First-principles data

MoTe (31-40) (P6_3/m) was studied in PBEsol, where its surface formation energy equals 0.06 J m⁻².
Within r2SCAN, ScMg3Au2 (102) (Pmc2_1) is found to have a surface formation energy of 0.98 J m⁻².
Within r2SCAN+rVV10, AgZnGaTe3 (031) (C222_1) is found to have a surface formation energy of 0.45 J m⁻².
Within r2SCAN+rVV10, C4S6 (10-1) (P2_1/c) is found to have a surface formation energy of 0.17 J m⁻².
Within r2SCAN+rVV10, zinc-blende mercury(II) telluride (100) is found to have a surface formation energy of 0.24 J m⁻².
Within r2SCAN, orthorhombic perovskite strontium zirconium trioxide (101) (Pnma) is found to have a surface formation energy of 1.26 J m⁻².
Within r2SCAN, LiAlTiO4 (110) (P4_322) is found to have a surface formation energy of 1.22 J m⁻².
Within r2SCAN, Ti2Si3 (101) (Fmmm) is found to have a surface formation energy of 1.46 J m⁻².
BiAl(BO3)2 (001) (C2) was studied in r2SCAN, where its surface formation energy equals 0.93 J m⁻².
Within r2SCAN, TbPt2Cu3 (30-31) (P6/mmm) is found to have a surface formation energy of 1.67 J m⁻².
Ti5Al2CN2 (01-12) (R3m) was studied in r2SCAN, where its surface formation energy equals 1.90 J m⁻².
Within RPBE, the (102) surface of RhPd2 (I4/mmm) is found to have a surface formation energy of 1.39 J m⁻².
Within r2SCAN+rVV10, Cu2AuAsTe4 (213) (I-42m) is found to have a surface formation energy of 0.42 J m⁻².
Sr2CuGaO3S (001) (P4/nmm) was studied in r2SCAN, where its surface formation energy equals 0.77 J m⁻².
rubidium dititanate (111) (C2/m) was studied in r2SCAN, where its surface formation energy equals 0.49 J m⁻².
Within r2SCAN, Hf2ZrGaN (011) (Cmcm) is found to have a surface formation energy of 2.08 J m⁻².
Within r2SCAN+rVV10, pyrochlore LHO (331) (Fd-3m) (remark: may be polar) is found to have a surface formation energy of 1.63 J m⁻².
The (111) surface of NbNi2 (Fd-3m) was studied in r2SCAN, where its surface formation energy equals 2.45 J m⁻².
MnNi5 (131) (Cmmm) was studied in r2SCAN, where its surface formation energy equals 2.15 J m⁻².
Within r2SCAN, K2Cd(SeO4)2·2H2O (103) (P-1) is found to have a surface formation energy of 0.29 J m⁻².
The (112) surface of ZrPtGe2 (P4/nmm) was studied in r2SCAN, where its surface formation energy equals 1.33 J m⁻².
Cu2GaAlSe2S2 (20-1) (C2) was studied in r2SCAN, where its surface formation energy equals 0.51 J m⁻².
RbCuTe2 (102) (P4/nmm) was studied in r2SCAN+rVV10, where its surface formation energy equals 0.36 J m⁻².
La2MgNi9 (10-11) (R3m) was studied in r2SCAN, where its surface formation energy equals 1.57 J m⁻².
Ta2Cu (211) (I4/mcm) was studied in r2SCAN, where its surface formation energy equals 2.57 J m⁻².
Within r2SCAN, the (10-11) surface of LiSr17Cu18P18 (P3m1) is found to have a surface formation energy of 0.93 J m⁻².
Within r2SCAN, Cd7Pb2 (10-14) (R-3m) (remark: perhaps lowered by a distortion) is found to have a surface formation energy of 0.44 J m⁻².
Within r2SCAN, the (110) surface of Ba3In2O6 (I4/mmm) is found to have a surface formation energy of 0.93 J m⁻².
Tm2Cu2Hg (201) (P4/mbm) was studied in r2SCAN, where its surface formation energy equals 1.20 J m⁻².
Ni3Si4 (01-18) (R-3m) (nonmagnetic calculation) was studied in r2SCAN, where its surface formation energy equals 1.55 J m⁻².
Sc12Co6In (411) (Im-3) was studied in r2SCAN, where its surface formation energy equals 1.55 J m⁻².
Within r2SCAN, Ce5Si3 (11-20) (P6_3/mcm) is found to have a surface formation energy of 1.05 J m⁻².